{"formula": "Ni-Ag-Cu-Sn compound Ni₃AgCu₂Sn₂", "sg": "P-4m2, #115", "case": "substitutional Pt impurity at the Ag site (Pt_{Ag}), substitution level 1/4", "xc": "r2SCAN", "substitutional energy [eV]": -1.27}
{"formula": "ZrNbAlC (zirconium niobium aluminum carbide)", "sg": "P6₃mc, #186", "case": "substitutional Ta impurity at the Nb site (Ta_{Nb}), substitution level 1/8", "xc": "r2SCAN+SOC", "remark": "doubtful: it includes the strain energy of another functional's geometry", "substitutional energy [eV]": -0.02}
{"formula": "SrGeOSe₂", "sg": "P2₁2₁2₁, #19", "case": "substitutional La impurity at the Sr site (La_{Sr}), substitution level 1/8", "xc": "r2SCAN+D3(BJ)", "remark": "doubtful: it includes the strain energy of another functional's geometry", "substitutional energy [eV]": 0.52}
{"formula": "CsK₂Br₃ (cesium potassium bromide)", "sg": "P-3m1, #164", "case": "substitutional Se impurity at the Br site (Se_{Br}) (next to 6 K), substitution level 1/12", "xc": "vdW-DF-cx", "remark": "doubtful: it includes the strain energy of another functional's geometry", "substitutional energy [eV]": 3.15}
{"formula": "Cd₆HgSe₃Te₄", "sg": "Imm2, #44", "case": "substitutional Sb impurity at the Te site (Sb_{Te}) (site 1 of 4), substitution level 1/8", "xc": "PBEsol", "substitutional energy [eV]": 1.54}
{"formula": "HgZnSSe", "sg": "Cm", "case": "Cl substituting for S (next to 1 Hg and 3 Zn), 1 in 9", "xc": "HSE06", "remark": "doubtful", "substitutional energy [eV]": 0.66}
{"formula": "K₂NaCuF₆ (potassium sodium copper fluoride)", "sg": "Fm-3m, #225", "case": "substitutional Au impurity at the Cu site (Au_{Cu}), substitution level 1/4", "xc": "PBEsol", "substitutional energy [eV]": 2.51}
{"formula": "MgHf5Ir6", "sg": "C2/m", "case": "Fe substituting for Ir (next to 6 Hf, 4 Ir and 2 Mg), 1 in 12", "xc": "HSE06", "substitutional energy [eV]": 2.44}
{"formula": "ZrTi2N", "sg": "Cmmm", "case": "Sn substituting for Ti, 1 in 18", "xc": "PBEsol", "substitutional energy [eV]": 1.86}
{"formula": "fluorite-type cobalt disilicide", "sg": "Fm-3m, #225", "case": "substitutional Ti impurity at the Co site (Ti_{Co}), substitution level 1/8", "xc": "LDA", "remark": "doubtful: it includes the strain energy of another functional's geometry", "substitutional energy [eV]": 1.95}
{"formula": "Ti-Pt compound Ti₃Pt", "sg": "Pm-3n, #223", "case": "substitutional Mg impurity at the Pt site (Mg_{Pt}), substitution level 1/8", "xc": "PET-OMAD-S (machine-learned potential)", "substitutional energy [eV]": 3.53}
{"formula": "Mg₂SnZnO₄ (magnesium tin zinc oxide)", "sg": "Pm, #6", "case": "substitutional Al impurity at the Sn site (Al_{Sn}), substitution level 1/4", "xc": "HSE06", "remark": "doubtful: it includes the strain energy of another functional's geometry", "substitutional energy [eV]": -3.74}
{"formula": "W2N3", "sg": "P63/mmc", "case": "C substituting for N (3-fold site), 1 in 24", "xc": "rVV10", "substitutional energy [eV]": 2.13}
{"formula": "Sr₈Bi₄OF₂", "sg": "I4/mmm, #139", "case": "substitutional Sn impurity at the Bi site (Sn_{Bi}) (14-fold site), substitution level 1/8", "xc": "BEEF-vdW", "remark": "doubtful: it includes the strain energy of another functional's geometry", "substitutional energy [eV]": 1.26}
{"formula": "W₃MoS₅Te₃", "sg": "P1, #1", "case": "substitutional Sb impurity at the S site (Sb_{S}) (site 4 of 5), substitution level 1/10", "xc": "PET-MAD-S 1.6+D3(BJ) (machine-learned potential)", "substitutional energy [eV]": 1.82}
{"formula": "SrLa₂SnO₆ (strontium lanthanum tin oxide)", "sg": "R-3, #148", "case": "substitutional K impurity at the Sr site (K_{Sr}), substitution level 1/4", "xc": "PBEsol+D3", "remark": "doubtful: it includes the strain energy of another functional's geometry", "substitutional energy [eV]": 4.77}
{"formula": "Ta-Ni-Al compound Ta₄NiAl", "sg": "P4/mcc, #124", "case": "substitutional Sn impurity at the Al site (Sn_{Al}), substitution level 1/4", "xc": "HSE06", "substitutional energy [eV]": 0.77}
{"formula": "Ir₂Si (iridium silicide)", "sg": "Pnma, #62", "case": "substitutional Zn impurity at the Si site (Zn_{Si}), substitution level 1/8", "xc": "PBEsol", "substitutional energy [eV]": 1.58}
{"formula": "RbTe (rubidium telluride)", "sg": "Pbam, #55", "case": "substitutional Ba impurity at the Rb site (Ba_{Rb}), substitution level 1/16", "xc": "MACE-MPA-0 (machine-learned potential)", "substitutional energy [eV]": -1.35}
{"formula": "In₄Ga₂AsSb₅", "sg": "P3m1, #156", "case": "substitutional Sn impurity at the In site (Sn_{In}) (site 2 of 4), substitution level 1/12", "xc": "HSE06", "remark": "doubtful: it includes the strain energy of another functional's geometry", "substitutional energy [eV]": 0.91}
{"formula": "LaRuSi₂ (lanthanum ruthenium silicide)", "sg": "P2₁/m, #11", "case": "substitutional Y impurity at the La site (Y_{La}), substitution level 1/8", "xc": "SevenNet-l3i5 (machine-learned potential)", "substitutional energy [eV]": 0.04}
{"formula": "In2Ga2PAs3", "sg": "Pm", "case": "Si substituting for As (site 6 of 6), 1 in 12", "xc": "r2SCAN+rVV10", "remark": "doubtful", "substitutional energy [eV]": 1.58}
{"formula": "beta-arsenic telluride", "case": "substitutional Si impurity at the Te site (Si_{Te}) (3-fold site), substitution level 1/21", "xc": "r2SCAN+rVV10", "substitutional energy [eV]": 1.19}
{"formula": "Nb-Pd-Ag compound NbPd₁₄Ag", "sg": "P4/mmm, #123", "case": "substitutional Zn impurity at the Pd site (Zn_{Pd}) (site 1 of 5), substitution level 1/28", "xc": "r2SCAN", "substitutional energy [eV]": -1.19}
{"formula": "PdPtGe (palladium platinum germanide)", "sg": "P31m, #157", "case": "substitutional Al impurity at the Ge site (Al_{Ge}) (next to 6 Pd and 3 Pt), substitution level 1/9", "xc": "rMS-RPBEl", "remark": "doubtful: it includes the strain energy of another functional's geometry", "substitutional energy [eV]": -0.79}
{"formula": "Co2ZrSi2", "sg": "I4/mmm", "case": "Zn substituting for Co, 1 in 10", "xc": "N12", "substitutional energy [eV]": 1.62}
{"formula": "ditantalum silicide (Ta₂Si)", "sg": "I4/mcm, #140", "case": "substitutional In impurity at the Si site (In_{Si}), substitution level 1/8", "xc": "PET-OMat-S (machine-learned potential)", "substitutional energy [eV]": 3.44}
{"formula": "SrCuSF", "sg": "P4/nmm, #129", "case": "substitutional Se impurity at the F site (Se_{F}), substitution level 1/8", "xc": "SevenNet-l3i5 (machine-learned potential)", "substitutional energy [eV]": 6.26}
{"formula": "β-magnesium molybdate", "sg": "C2/m, #12", "case": "substitutional Cu impurity at the Mg site (Cu_{Mg}) (site 1 of 2), substitution level 1/4", "xc": "r2SCAN", "substitutional energy [eV]": 5.32}
{"formula": "Sc-Pd-Ni-Ga compound ScPdNiGa", "sg": "F-43m, #216", "case": "substitutional Hf impurity at the Sc site (Hf_{Sc}), substitution level 1/8", "xc": "r2SCAN", "substitutional energy [eV]": 0.30}
{"formula": "1T-titanium diselenide", "case": "substitutional Sn impurity at the Se site (Sn_{Se}), substitution level 1/18", "xc": "TPSS", "remark": "doubtful: it includes the strain energy of another functional's geometry", "substitutional energy [eV]": 1.84}
{"formula": "Na₃InP₂O₈", "sg": "C2/m, #12", "case": "substitutional Se impurity at the O site (Se_{O}) (site 3 of 3), substitution level 1/24", "xc": "optB86b-vdW", "remark": "doubtful: it includes the strain energy of another functional's geometry", "substitutional energy [eV]": 4.30}